Simulation summary

orthorhombic Al2As3Ga in Imm2, orthorhombic was studied in PBE, where its calculated lowest direct bandgap equals 1.433 eV.

Within PBE, orthorhombic NiSi (nickel monosilicide) in Pnma, orthorhombic (on the lattice of PtSi) is found to have a DOS within ~0.4 eV of EF of 0.388 states/eV per atom.

Within LAK, cubic AlPtW6 in Pm-3, cubic (remark: doubtful: it includes the strain energy of another functional's geometry) is found to have a formation energy per atom of 0.0 eV atom⁻¹.

Within PBEsol, hexagonal MgPbSSe in P-6m2, hexagonal is found to have a calculated lowest direct bandgap of 1.655 eV.

Within PET-OMAD-S (machine-learned potential), InBN2 in R3m is found to have a lowest Γ-point phonon frequency excluding acoustic modes (imaginary reported as negative) of 190.5 cm-1.

rhombohedral GeTi2 in R-3m, rhombohedral was studied in r2SCAN (remark: doubtful: it includes the strain energy of another functional's geometry), where its formation energy per atom equals -0.2 eV atom⁻¹.

orthorhombic Au3InO2 in Pmma, orthorhombic was studied in PBEsol, where its unit-cell parameter a equals 7.878 Å, its cell parameter along the b axis equals 5.900 Å, its unit-cell parameter c equals 4.791 Å, its density ρ equals 11.00 g/cc and its mean nearest-neighbour (NN) spacing equals 2.089 Å.

Within LDA, tetragonal MoReS6 in P4/mmm, tetragonal (at 4 GPa) is found to have a calculated band gap Eg of 0.0 eV.

monoclinic ordered AlP0.375As0.625 in Pm, monoclinic (-1.2% uniaxial strain along [001]) was studied in PBEsol, where its lowest Γ-point phonon frequency excluding acoustic modes (imaginary reported as negative) equals 60.39 cm-1.

Within vdW-DF-cx, tetragonal BClN2Zr in I-4m2, tetragonal is found to have an atomic volume of 14 A^3/atom.

Within PBE, Cs4ZrSnI12 in R-3m (+1.5% biaxial strain in the (11-20) plane) is found to have a strain energy of 0.818 meV atom⁻¹ and a mean in-plane normal stress in the tension-positive convention of 0.187 GPa.

monoclinic Ag6I2STe in C2, monoclinic (-0.75% uniaxial strain along [001]) was studied in PBE0@PBE, where its calculated lowest direct bandgap equals 2.057 eV.

tetragonal Mn2N2Ni3Pd3 in P4mm, tetragonal was studied in PBE, where its DOS within ~0.2 eV of EF equals 0.659 states/eV per atom, its spin polarisation of the electronic states near the Fermi level equals -44.26 % and its maximum site-projected spin moment equals 4.173 μ_B.

Within PBEsol, trigonal AlCoNi2 in P3m1, trigonal (at 2.5 GPa) is found to have a DOS within ~0.2 eV of EF of 1.106 states/eV per atom, an average Fermi velocity of 2.217 10⁵ m/s, a spin polarisation of the electronic states near the Fermi level of -46.36 % and a maximum site-projected spin moment of 1.346 μ_B.

trigonal MnNiPt in P3m1, trigonal was studied in PET-OMat-S (machine-learned potential) (remark: not the ground state; without LO-TO splitting), where its highest Γ-point phonon frequency equals 272 cm-1.

Within MACE-MPA-0 (machine-learned potential), Al3PN2 in Cmc21 is found to have an elastic Debye temperature θD of 656.4 K.